Ti3RuCN3 in R3m / DFT-PBEsol (remark: without LO-TO splitting) / top zone-centre optical mode: 705 cm⁻¹
YAgSe₂ in No. 164 / DFT-PBEsol (remark: without LO-TO splitting) / top zone-centre optical mode: 203 cm⁻¹
Mg2C in Fm-3m / r²SCAN+D4 (remark: without LO-TO splitting) / top zone-centre optical mode: 420 cm⁻¹
Sr2N2Cl in C2/c / hybrid DFT (HSE06) (remark: without LO-TO splitting) / top zone-centre optical mode: 1316 cm⁻¹
GaAl₄Sb₃As₂ in No. 160 / DFT (r2SCAN) (remark: without LO-TO splitting) / top zone-centre optical mode: 367 cm⁻¹
AcAgOS in No. 129, on the lattice of AcAgOSe / MACE-MPA-0+D3(BJ) (machine-learned potential) (remark: without LO-TO splitting) / top zone-centre optical mode: 444 cm⁻¹
CdZn5S4Se2 in P3m1 / PET-MAD-S 1.6 (machine-learned potential) (remark: without LO-TO splitting) / top zone-centre optical mode: 334 cm⁻¹
WInO₄ in No. 14, -3.6% uniaxial strain along [100], other dimensions held / DFT-PBEsol (remark: without LO-TO splitting) / top zone-centre optical mode: 790 cm⁻¹